Crystal & Symmetry & Method & Result \\
\hline
KCuCl$_{4}$ & P2$_{1}$/c, No. 14 & r2SCAN+rVV10 & calculated E$_{g}$^dir 1.03 eV \\
Mg$_{2}$Bi & P4/nmm, No. 129 & r2SCAN+rVV10 & ratio of absorption cross-section to particle volume for a small sphere suspended in water at wavelengths of 400 to 700 nm 13 μm²/μm³; ratio of absorption cross-section to particle volume for a small sphere suspended in water at wavelengths of 700 to 1350 nm 8.3 μm²/μm³ \\
MgGe$_{2}$VO$_{6}$ & P2$_{1}$/c, No. 14 & r2SCAN+U & principal component of the electric field gradient at the magnesium site -2.06 ×10²¹ V/m²; EFG asymmetry (Mg) 0.06; magnitude of C$_{Q}$(Mg) 9.92 MHz; maximum magnesium nuclear quadrupole resonance (NQR) frequency 2.98 MHz; principal component of the electric field gradient at the vanadium site 0.90 ×10²¹ V/m²; EFG asymmetry (V) 0.85 \\
CrI$_{3}$ & C2/m, No. 12 & r2SCAN+U+rVV10 & intralayer hole effective mass 1.6 mₑ; hole density-of-states effective mass 1.3 mₑ; effective density of states for holes at T = 300 K 3.6e+19 cm^-3; separation of the two highest valence bands in the VBM spin channel 0.00 eV; absolute energy difference between the majority- and minority-spin VBMs 0.16 eV \\